DFT results

Within HSE06 on r2SCAN+rVV10 geometries, a free-standing (011) film of 4 cation layers cut from polar orthorhombic (Pca21) HfO2 (polar axis c, bare) (remark: not checked against measurements; includes the effect of the field from its faces' net charge; it may have no barrier to the lower form; only metastable) is found to have a surface excess energy per unit area relative to the parent crystal, averaged over both sides of 1.712 J/m2 and an E_rel (reference: bulk monoclinic P21/c) of 1064.7 meV per cation. Within harmonic transition-state theory on RPBE//rev-vdW-DF2, the reaction O2* → 2 O* on Ru/Si-terminated CsCl-type RuSi(110) precovered with 13.4 O per nm² (0.97 nm² surface supercell) (remark: the layer has a lower arrangement that the search missed; the surface itself rearranges; the layer rearranges into a higher form than its reference, and a lower one may exist; may include a further rebuilding of the surface; the path may rise further; any barrier to entering the layer is left out; only an estimate, as no saddle converged) is found to have a log10 of the unblocked reaction probability per gas-surface encounter at 300 °C (no blocking by the layer) of 0.0.